First-principles data

With r²SCAN, we obtain for AlGa<sub>3</sub>NP<sub>3</sub> [No. 25] (lattice parameters set to Ga<sub>3</sub>AlNAs<sub>3</sub> values) a calculated smallest valence-to-conduction band gap at the same k-point of 0.823 eV. Calculations on Cu<sub>2</sub>SiSe<sub>3</sub> [No. 9] with AM05 (remark: doubtful: it includes the strain energy of another functional's geometry) yield a ΔE relative to the Imm2 configuration of -5.955 meV atom⁻¹. With PET-OMat-S (machine-learned potential), we obtain for In<sub>3</sub>Ni<sub>8</sub>Ag [No. 160] (under biaxial strain of +1.5% in the (10-10) plane, other dimensions fixed) a strain energy per atom of 5.503 meV atom⁻¹ and a mean in-plane stress σ<sub>∥</sub> (positive = tensile) of 4.113 GPa. Calculations on TaAg2 [Immm] with vdW-DF-cx (remark: doubtful: it includes the strain energy of another functional's geometry) yield a heat of formation of 0.33 eV atom⁻¹. Calculations on strontium indate [No. 12] with vdW-DF2 (remark: doubtful: it includes the strain energy of another functional's geometry) yield a heat of formation of -2.00 eV atom⁻¹. Calculations on beta-acetonitrile (C2H3N) [Cmc21] (at 6 GPa) with HSE06+D3 yield an average electron effective mass of 0.86 m₀. With HSE06, we obtain for Pd2AuAgSn4 [P-3m1] (+1% uniaxial strain along [0001]) a DOS within ~0.2 eV of E<sub>F</sub> of 0.292 states/eV per atom. With PBEsol, we obtain for ZrLaNO<sub>2</sub> [No. 24] a mean atomic volume of 13.9 Å^3/atom. Calculations on Zr2ScCo3 [Immm] with PBEsol yield a DOS within ~0.2 eV of E<sub>F</sub> of 0.730 states/eV per atom. With DD-r2SCANH, we obtain for Cd<sub>6</sub>BeS<sub>7</sub> [No. 146] a calculated band gap E<sub>g</sub> of 2.82 eV. Calculations on C<sub>5</sub>H<sub>3</sub>Br<sub>2</sub>N [No. 42] with HSE06+D3(BJ) yield a mean atomic volume of 14.5 Å^3/atom. Calculations on Ba2SrPbS4 [P2/m] (on the lattice of Ba2SrCaS4) with PBEsol yield a Debye temperature from elastic wave velocities of 259.9 K. Calculations on Hf2S3Se [Pm] with N12 (remark: doubtful: it includes the strain energy of another functional's geometry) yield a heat of formation of -1.42 eV atom⁻¹. Calculations on AlAg [No. 198] with HISS+SOC yield a DOS within ~0.2 eV of E<sub>F</sub> of 0.173 states/eV per atom. Calculations on ZrTiIr [Imma] (+0.5% biaxial strain in the (001) plane) with r²SCAN yield a mean atomic volume of 17.6 Å^3/atom. With r²SCAN, we obtain for CdRb<sub>2</sub>CsF<sub>5</sub> [No. 71] (-2.25% isotropic strain within the (100) plane) a strain energy per atom of 6.350 meV atom⁻¹ and a mean in-plane stress σ<sub>∥</sub> (positive = tensile) of -1.988 GPa. With GLLB-SC, we obtain for AgCd2GaS4 [Pmn21] (-3% biaxial strain in the (001) plane) a directionally averaged hole effective mass (harmonic mean) of 0.537 m₀. With HSE06, we obtain for SnIn<sub>2</sub>MgAs<sub>4</sub> [No. 1] a mean atomic volume of 28.0 Å^3/atom. With BEEF-vdW, we obtain for HgCu<sub>2</sub>GeSe<sub>3</sub>Te [No. 40] (remark: doubtful: it includes the strain energy of another functional's geometry) a ΔE relative to the Cm configuration of 5.462 meV atom⁻¹. Calculations on AlLiSiGeO<sub>6</sub> [No. 3] (+1% isotropic strain within the (010) plane) with G0W0+BSE yield a binding energy E<sub>bind</sub> of the lowest momentum-direct exciton of 1.289 eV, an excitation energy of the lowest-lying bright excitonic state of 6.868 eV and a BSE refractive index at 589 nm of 1.544. With LDA, we obtain for BYNO [No. 225] (remark: doubtful) a directionally averaged hole effective mass (harmonic mean) of 1.378 m₀. Calculations on ZnAg<sub>2</sub>Hf<sub>2</sub>F<sub>14</sub> [No. 12] with PBEsol (remark: doubtful: the gap is so narrow that the bands may be inverted) yield a directionally averaged hole effective mass (harmonic mean) of 1.863 m₀. Calculations on Mn<sub>2</sub>WMgB<sub>4</sub> [No. 47] with SevenNet-l3i5 (machine-learned potential) yield a lowest zone-center optical phonon frequency (negative if imaginary) of 97.71 cm^-1. With vdW-DF-C09, we obtain for Sr2PbO4 [I4/mmm] (remark: without LO-TO splitting) a maximum zone-center phonon frequency (no LO-TO splitting) of 652 cm^-1. With HSE06+D3, we obtain for carbon disulfide [No. 62] a mean atomic volume of 29.8 Å^3/atom. With PBEsol, we obtain for ordered AuAl<sub>0.5</sub>Ga<sub>0.5</sub>S<sub>0.5</sub>Se<sub>1.5</sub> [No. 1] a lowest zone-center optical phonon frequency (negative if imaginary) of 42.09 cm^-1, a one-third of the trace of the high-frequency dielectric tensor of 8.969 and a long-wavelength index of refraction (isotropic average) of 2.995. Calculations on TaHf<sub>2</sub>B<sub>6</sub> [No. 191] with PBEsol yield a bulk modulus B<sub>0</sub> of 283 GPa. With HSE06, we obtain for Zn<sub>3</sub>NiTi<sub>8</sub> [No. 123] a DOS within ~0.4 eV of E<sub>F</sub> of 0.564 states/eV per atom. With DD-r2SCANH, we obtain for YLuAl2O6 [P-3m1] (+1% uniaxial strain along [1-100]) a calculated smallest valence-to-conduction band gap at the same k-point of 6.881 eV. Calculations on Cd<sub>4</sub>Sb<sub>2</sub>S [No. 139] with PBEsol+D3(BJ) yield a DOS within ~0.2 eV of E<sub>F</sub> of 0.385 states/eV per atom. Calculations on ordered Cd<sub>0.6</sub>Zn<sub>0.4</sub>Te<sub>0.8</sub>Se<sub>0.2</sub> [No. 8] with PBEsol yield a directionally averaged hole effective mass (harmonic mean) of 0.148 m₀. Calculations on FeTiN [No. 129] (spin spiral, turn angle 90°) with HSE06 yield a magnetic moment per atom of 0.00 μB per atom.